Calculations on LaNiPdGe$_2$ [No. 119] with r2SCAN yield a mean interband ε2 from 800 to 2500 nm of 21. Calculations on C8H20Cl4CuN2O4 [P21/c] with HSE06 yield a calculated least direct gap of 3.32 eV. With r2SCAN+U, we obtain for ilmenite-type NiMnO$_3$ an other spins edge below the valence band top of 0.08 eV and an other spins edge above the conduction band bottom of 0.69 eV. With r2SCAN, we obtain for LaZr$_2$ [No. 63] a bulk modulus of 57 GPa.